Simulation summary

At the r²SCAN+rVV10 level, a (110)-oriented molybdenum borosilicide T2 phase surface shows a specific surface energy of 3.39 J/m². According to r²SCAN+rVV10, a (110)-oriented In2BaTe4 surface [P4/nbm, no. 125] has a specific surface energy of 0.44 J/m². According to PBE, the (001) surface of Ba2NbMo3P4 [P42/mcm] has a specific surface energy of 0.59 J/m². At the r2SCAN level, the (10-10) surface of Ba2NiSi [P-6m2] shows a specific surface energy of 0.46 J/m². At the r²SCAN+rVV10 level, a (310)-oriented HfPbO4 surface [Cmmm, no. 65] (remark: may be polar) shows a specific surface energy of 1.40 J/m². According to r²SCAN+rVV10, a (111)-oriented AcNaTe2 surface [Fm-3m, no. 225] has a specific surface energy of 0.40 J/m². At the r2SCAN level, a (100)-oriented Pt2Er3 surface [I4/mcm, no. 140] shows a specific surface energy of 1.26 J/m². At the r²SCAN+rVV10 level, the (100) surface of Lu2MgOs [Fm-3m] shows a specific surface energy of 1.10 J/m².